crystal; space group; system; method; remark; result
GaScMg; P63/mmc, No. 194; -; MACE-MPA-0 (machine-learned potential); -; "single-crystal elastic constant C44 28.84 GPa; VRH Poisson's ratio 0.273; polycrystalline P-wave velocity 5.217 km s⁻¹; transverse sound velocity v_t of the polycrystalline aggregate 2.914 km s⁻¹; Debye temperature derived from elastic moduli 360.8 K"
Mn3P; Cmcm; (001) surface, 8.6 Å film; DFT-HSE06; not the ground state; work function Φ 3.74 eV
Y3Mg4Sr; P4/mmm, No. 123; substitutional Li impurity at the Mg site, sublattice concentration 1/16; DFT-PBEsol; -; density of states N(E) averaged over approximately E_F ± 0.4 eV 1.027 states/eV per atom
Ga3ZnLa; P21/m, No. 11; -; HISS; -; calculated E_gap 0.00 eV
ordered Hf0.6Ti0.4Se1.8Te0.2; P3m1, No. 156; neutral H at an interstitial site, 45-atom supercell; r2SCAN+D3(BJ); -; largest host-atom relaxation distance 0.143 Å
Ca3STe2; P63/mmc, No. 194; -; SCAN+rVV10; -; "calculated widest band gap in the vicinity of the Fermi level 1.936 eV; calculated HOMO-LUMO gap 1.936 eV"
Al12ScZr3Hf4; P1, No. 1; -; PET-OMat-S (machine-learned potential); -; "transverse sound velocity v_t of the polycrystalline aggregate 3.332 km s⁻¹; Debye temperature derived from elastic moduli 415.2 K"
A15 AlV3; -; substitutional Ag impurity at the Al site, 12.5% Ag substitution; DFT-PBEsol; -; "density of states N(E) averaged over approximately E_F ± 0.4 eV 1.401 states/eV per atom; cell spin magnetic moment 0.000 μ_B; largest local spin magnetic moment μ_spin 0.000 μ_B"
ordered Sc0.5In0.5N; Pm, No. 6; substitutional Ga impurity at the In site (site 1 of 3), sublattice concentration 1/6; DFT-r2SCAN; -; "unit-cell parameter a 5.592 Å; unit cell dimension b 3.236 Å; length of lattice vector c 7.839 Å; avg. dopant–NN distance (6 neighbors) 2.218 Å; relative change in mean atomic volume -2.126 %"
InFe7CN; F-43m, No. 216; -; PBEsol+SOC; doubtful: it includes the strain energy of another functional's geometry; formation energy referenced to the Fm-3m phases of Fe7InN2 and Fe7InC2 7.070 meV atom⁻¹
CsTe4; P21/c; Cl substituting for Te (site 3 of 4), 1 in 32; DFT-HSE06; -; "calculated widest band gap in the vicinity of the Fermi level 0.921 eV; calculated HOMO-LUMO gap 0.000 eV"
Ta2MgO6; P42/mnm, No. 136; substitutional Mo impurity at the Mg site, sublattice concentration 1/4; EV93; doubtful: differences from other cells or methods may come from unequal k-meshes, smearings or other settings; largest local spin magnetic moment μ_spin 1.733 μ_B